Nb5CuAl4 [P4/mmm] (+0.8% biaxial strain in the (110) plane) was studied in r2SCAN meta-GGA, where its out-of-plane strain normal to (110) equals -1.349 %. Within r2SCAN meta-GGA, HfPd [P4/nmm] (+1.5% biaxial strain in the (110) plane) is found to have an out-of-plane strain normal to (110) of -1.034 %. Mn2Mo3Pt2Ni3 [P4/mmm] (+2% biaxial strain in the (110) plane) was studied in GGA-PBEsol, where its out-of-plane strain normal to (110) equals -2.232 %. La2Ir3CuGa4 [P-4m2] (+1% biaxial strain in the (110) plane) was studied in r2SCAN meta-GGA, where its out-of-plane strain normal to (110) equals -1.632 %. Cu6TaVTe8 [P-4m2] (+2% biaxial strain in the (110) plane) was studied in HSE06 hybrid DFT, where its out-of-plane strain normal to (110) equals -0.999 %. Within r2SCAN meta-GGA, Sr3Ru2O7 [I4/mmm] (+1% biaxial strain in the (110) plane) is found to have an out-of-plane strain normal to (110) of -0.812 %. ThSi2-type yttrium disilicide [I41/amd] (+0.5% biaxial strain in the (110) plane) was studied in r2SCAN meta-GGA, where its out-of-plane strain normal to (110) equals -0.349 %. Within r2SCAN meta-GGA, Ti4PtGa [I422] (+0.8% biaxial strain in the (110) plane) is found to have an out-of-plane strain normal to (110) of -1.224 %. Within HSE06 hybrid DFT, Pb2Cd2SnS5 [I4mm] (+1% biaxial strain in the (110) plane) is found to have an out-of-plane strain normal to (110) of -0.231 %. Sr2Pd4As3Pb [P-4m2] (-2.25% biaxial strain in the (110) plane) was studied in r2SCAN meta-GGA, where its out-of-plane strain normal to (110) equals 3.049 %. ZrPd2Cu [I4/mmm] (-3% biaxial strain in the (110) plane) was studied in r2SCAN meta-GGA, where its out-of-plane strain normal to (110) equals 2.742 %. chalcopyrite-type zinc silicon phosphide (-2.4% biaxial strain in the (110) plane) was studied in HSE06 hybrid DFT, where its out-of-plane strain normal to (110) equals 1.510 %. Ni5GeSi [P4/mmm] (+1% biaxial strain in the (110) plane) was studied in r2SCAN meta-GGA, where its out-of-plane strain normal to (110) equals -0.852 %. δ′-dititanium nitride (+1.5% biaxial strain in the (110) plane) was studied in r2SCAN meta-GGA, where its out-of-plane strain normal to (110) equals -1.195 %. Within r2SCAN meta-GGA, Sr4Hf3O10 [I4/mmm] (-1% biaxial strain in the (110) plane) is found to have an out-of-plane strain normal to (110) of 0.718 %.